Computed values

According to GGA-PBE, monoclinic H2PbCo2As2O10 (C2/m, No. 12) has a mean distance between the cobalt site and the 6 closest atoms of 1.931 angstrom.
At the GGA-PBE level, monoclinic Ti4Pt3CoSi8 (Pm, No. 6) shows a mean distance between the cobalt site and the 6 closest atoms of 2.359 angstrom.